{"formula": "H-passivated Si(110) with a single H bonded to every outermost Si atom", "case": "reaction Si-H* + Hf(MeCp)2Me(OMe) → Si-Me* + HfH(MeCp)2(OMe) (Hf(MeCp)2Me(OMe) = methoxo(methyl)bis(methylcyclopentadienyl)hafnium), supercell area 1.25 nm², p_gas = 10 Pa", "xc": "transition-state theory on r2SCAN+rVV10", "remark": "this method missed its lab check on sticking probabilities; with estimated vibrations", "log₁₀ of the net reaction rate per surface site (s⁻¹) at 150 °C, side reactions ignored": -20.7, "log₁₀ of the net reaction rate per surface site (s⁻¹) at 250 °C, side reactions ignored": -17.2, "log₁₀ of the net reaction rate per surface site (s⁻¹) at 350 °C, side reactions ignored": -14.8, "log₁₀ of the net reaction rate per surface site (s⁻¹) at 450 °C, side reactions ignored": -13.1}
{"formula": "OH-terminated amorphous SiO2 (4.1 OH nm⁻²)", "case": "reaction Ru(tmm)(CO)3 → Ru(tmm)(CO)2* + CO (Ru(tmm)(CO)3 = tricarbonyl(trimethylenemethane)ruthenium) at a full inhibitor layer of octylphosphonic acid (bound by OctPO3H2 + OH* → PC8H18O3* + H2O; 4.1 per nm²), less one molecule per cell,, supercell area 1.45 nm², p_gas = 10 Pa", "xc": "transition-state theory on HSE06-D3(BJ)//r2SCAN+rVV10", "remark": "not checked against measurements; a higher saddle may lie on the way; from a constrained structure, not a true saddle; one patch of a glass that a learned potential made; the reference layer relaxed to a lower form; the separated products may be too high; the slab has a lower form; with estimated vibrations", "log₁₀ of the net reaction rate per surface site (s⁻¹) at 150 °C, side reactions ignored": -25.4, "log₁₀ of the net reaction rate per surface site (s⁻¹) at 250 °C, side reactions ignored": -20.9, "log₁₀ of the net reaction rate per surface site (s⁻¹) at 350 °C, side reactions ignored": -17.8}
{"formula": "amorphous HfO2 with 6.7 OH per nm²", "case": "reaction O-H* + Hf(NEtMe)4 → O-Hf(NEtMe)3* + HNEtMe (Hf(NEtMe)4 = tetrakis(ethylmethylamido)hafnium) at a full inhibitor layer of ethanol (bound by EtOH + OH* → C2H5O* + H2O; 5.9 per nm²), 1.19 nm² cell, gas at 10 Pa", "xc": "transition-state theory on optB88-vdW//r2SCAN+rVV10", "remark": "not checked against measurements; a lower path may exist; crowded by its periodic images; from a constrained structure, not a true saddle; one patch of a glass that a learned potential made; with estimated vibrations", "log10 of the forward rate constant from the adsorbed state (s⁻¹) at 250 °C": -43.3}
{"formula": "bare Ru(0001) slab", "case": "reaction C8H17S* + H2 → OctSH + H* at a full inhibitor layer of 1-octanethiol (bound by OctSH → C8H17S* + ½ H2; 5.7 per nm²), simulation cell cross-section 1.57 nm²", "xc": "RPBE//r2SCAN+rVV10", "remark": "r2SCAN+rVV10 missed its lab check on layers' densities and losses; a lower path may exist", "transition-state energy referenced to the reactants at infinite separation [eV]": 1.19, "highest barrier measured from an on-path minimum [eV]": 1.29}
{"formula": "Cu2O(100) with bridging OH at an areal density of 5.6/nm², standing in for copper's native oxide", "case": "reaction O-[C6H11]* + Ru(EtCp)2 → O-Ru(EtCp)* + [C6H11]EtCp (Ru(EtCp)2 = bis(ethylcyclopentadienyl)ruthenium) at a full inhibitor layer of 3-hexyne (bound by hexyne + H* → C6H11*; 2.8 per nm²), less one molecule per cell,, supercell area 1.43 nm², p_gas = 10 Pa", "xc": "transition-state theory on r2SCAN+rVV10", "remark": "not checked against measurements; from a constrained structure, not a true saddle; with estimated vibrations", "log₁₀ of the net reaction rate per surface site (s⁻¹) at 150 °C, side reactions ignored": -34.4, "log₁₀ of the net reaction rate per surface site (s⁻¹) at 250 °C, side reactions ignored": -28.0, "log₁₀ of the net reaction rate per surface site (s⁻¹) at 350 °C, side reactions ignored": -23.6}
{"formula": "hydroxylated hexagonal La2O3(0001), with 10.0 OH per nm²", "case": "MoO2Cl2 adsorbed on a full inhibitor layer of aniline (bound by aniline + OH* → C6H6N* + H2O; 3.3 per nm²), 1.20 nm² cell", "xc": "transition-state theory on optB88-vdW//r2SCAN+rVV10", "remark": "not checked against measurements; the slab has a lower form; the surface has many forms, and lower ones may exist; with estimated vibrations", "kB T² d ln k_des/dT for molecular desorption at 400 °C [eV]": 0.74, "log10 of the molecular desorption rate constant in s⁻¹ at 250 °C": 9.3, "log10 of the molecular desorption rate constant in s⁻¹ at 400 °C": 10.9, "log10 of the molecular desorption rate constant in s⁻¹ at 550 °C": 11.9}
{"formula": "OH-terminated amorphous Al2O3 (7.2 OH nm⁻²)", "case": "reaction O-H* + MoO2(acac)2 → O-MoO2(acac)* + Hacac (MoO2(acac)2 = bis(acetylacetonato)dioxomolybdenum) at a full inhibitor layer of bis(dimethylamino)dimethylsilane (bound by SiMe2(NMe2)2 + H* → SiC4H12N* + C2H7N; 1.8 per nm²), less one molecule per cell,, supercell area 1.11 nm², p_gas = 10 Pa", "xc": "transition-state theory on ωB97M-V//r2SCAN+rVV10", "remark": "not checked against measurements; one patch of a glass that a learned potential made; the slab has a lower form; with estimated vibrations", "Arrhenius activation energy for desorption of the gaseous product at 250 °C [eV]": 0.79, "log10[k_des(product) (s⁻¹)] at 250 °C": 10.3}
{"formula": "pristine TiC(100)", "case": "reaction [C4H9S]* + Hf(NMe2)4 → NMe2* + [C4H9S]Hf(NMe2)3 (Hf(NMe2)4 = tetrakis(dimethylamido)hafnium) at a full inhibitor layer of butanethiol (bound by BuSH → C4H9S* + H*; 2.5 per nm²), less one molecule per cell,, supercell area 1.21 nm², p_gas = 10 Pa", "xc": "transition-state theory on optB88-vdW//r2SCAN+rVV10", "remark": "not checked against measurements; the separated products may be too high; with estimated vibrations", "Arrhenius activation energy for desorption of the gaseous product at 250 °C [eV]": 1.82, "log10[k_des(product) (s⁻¹)] at 250 °C": 4.3}
{"formula": "bare W(110)", "case": "reaction [Cl]* + Hf(NMe2)4 → NMe2* + [Cl]Hf(NMe2)3 (Hf(NMe2)4 = tetrakis(dimethylamido)hafnium) at a full inhibitor layer of dichlorodimethylsilane (bound by SiMe2Cl2 → SiC2H6* + 2 Cl*; 2.0 per nm²), 1.48 nm² cell", "xc": "r2SCAN+rVV10", "remark": "not checked against measurements", "reaction energy to the adsorbed products, relative to the separated reactants [eV]": -0.72, "reaction energy from the separated reactants to the separated products [eV]": -0.23}
{"formula": "bare Cu(111) slab", "case": "reaction [C5H7O2]* + Ru(PhEt)(Et-chd) → [C5H7O2]Ru(PhEt)* + Et-chd (Ru(PhEt)(Et-chd) = (1-ethyl-1,4-cyclohexadiene)(ethylbenzene)ruthenium) at a full inhibitor layer of acetylacetone (enol) (bound by Hacac → C5H7O2* + ½ H2; 2.7 per nm²), simulation cell cross-section 1.48 nm²", "xc": "r2SCAN+rVV10", "remark": "not checked against measurements; from a constrained structure, not a true saddle; the true top may be higher", "transition-state energy referenced to the reactants at infinite separation [eV]": 1.18, "activation energy Ea referenced to the adsorbed state [eV]": 1.88}
{"formula": "a-TiO2 (4.1 OH/nm²) bearing O-Ru(EtCp)* formed by O-H* + Ru(EtCp)(NC4H4) → O-Ru(EtCp)* + C4H4NH", "case": "reaction Ru(EtCp)* + H2 → RuH* + EtCpH, supercell area 1.46 nm², p_gas = 10 Pa", "xc": "transition-state theory on optB88-vdW//r2SCAN+rVV10", "remark": "not checked against measurements; from a constrained structure, not a true saddle; one patch of a glass that a learned potential made; with estimated vibrations", "Arrhenius activation energy of the reaction from the adsorbed state at 250 °C [eV]": 1.67, "log10 of the forward rate constant from the adsorbed state (s⁻¹) at 250 °C": -1.6, "log10 of the reaction probability per surface collision at 250 °C": -16.2}
{"formula": "TiN(111), with a full layer of O in the places of the next N, and H on one O in three, carrying the product of O-H* + Ru(tmm)(CO)3 → O-Ru(CO)3(tmm·H)*", "case": "reaction Ru(CO)3(tmm·H)* + H2 → RuH(CO)3(tmm·H)* + H* (with that H on an atom that held the fragment), supercell area 0.93 nm², p_gas = 10 Pa", "xc": "transition-state theory on optB88-vdW//r2SCAN+rVV10", "remark": "not checked against measurements; a by-product's leaving isn't counted; a product has no bond to the surface, and might desorb; from a constrained structure, not a true saddle; other bonds change too; the precursor's own reaction is doubtful; the product can fall back, so it assumes a further step that takes 1 s; the reference surface relaxed to a lower form; with estimated vibrations", "log₁₀ of the net reaction rate per surface site (s⁻¹) at 150 °C, side reactions ignored": -8.4, "log₁₀ of the net reaction rate per surface site (s⁻¹) at 250 °C, side reactions ignored": -8.8, "log₁₀ of the net reaction rate per surface site (s⁻¹) at 350 °C, side reactions ignored": -9.0, "log₁₀ of the net reaction rate per surface site (s⁻¹) at 450 °C, side reactions ignored": -9.2}
{"formula": "hydroxylated rutile-type SnO2(110) with 4.7 μ1-OH and 4.7 μ2-OH per nm²", "case": "reaction O-H* + MoCl5 → O-MoCl4* + HCl, supercell area 1.29 nm², p_gas = 10 Pa", "xc": "transition-state theory on optB88-vdW//r2SCAN+rVV10", "remark": "not checked against measurements; other bonds change too; sensitive to the slab's thickness", "Arrhenius activation energy for desorption of the gaseous product at 250 °C [eV]": 0.28, "log10[k_des(product) (s⁻¹)] at 250 °C": 11.8}
{"formula": "disordered RuO2 adlayer on Ru(0001) with surface OH coverage of 3.8 per nm² (model of native RuOx on Ru)", "case": "reaction Zr(NMe2)4 → C8H23N4Zr* + H* (by C-H scission; Zr(NMe2)4 = tetrakis(dimethylamido)zirconium), simulation cell cross-section 1.57 nm²", "xc": "optB88-vdW//r2SCAN+rVV10", "remark": "r2SCAN+rVV10 missed its lab check on barriers; its electronic state is in doubt; one patch of a glass that a learned potential made", "transition-state energy referenced to the reactants at infinite separation [eV]": -1.94}
{"formula": "clean Cu(111) vs. amorphous Ta2O5 with 4.7 OH/nm²", "case": "initial uptake of tetraisopropoxohafnium with no inhibitor, precursor pressure at the surface 10 Pa", "xc": "transition-state theory on optB88-vdW//r2SCAN+rVV10 (no better than guessing on published processes)", "remark": "r2SCAN+rVV10 missed its lab check on sticking probabilities; first steps on ideal surfaces, not a film's selectivity; one patch of a glass that a learned potential made; the slab has a lower form; this approach missed its lab check on selectivity; uptake on Cu(111) may be too high; uptake on Ta2O5 may be too high", "orders of magnitude by which uptake on Cu(111) is faster than on Ta2O5 at 250 °C": -0.1, "orders of magnitude by which uptake on Cu(111) is faster than on Ta2O5 at 350 °C": -0.8}
{"formula": "amorphous Si3N4 with 4.3 NH2 and 4.3 NH per nm², carrying the product of Ru(PhEt)(Et-chd) → Ru(PhEt)* + Et-chd", "case": "H2 adsorbed, supercell area 1.16 nm², p_gas = 10 Pa", "xc": "transition-state theory on rev-vdW-DF2//r2SCAN+rVV10", "remark": "not checked against measurements; includes a rearrangement of the surface; one patch of a glass that a learned potential made; the precursor's own reaction is doubtful; the reference surface relaxed to a lower form; the slab has a lower form", "log10 of the equilibrium fractional coverage by the intact molecule at 250 °C, ignoring reactions": -8.7}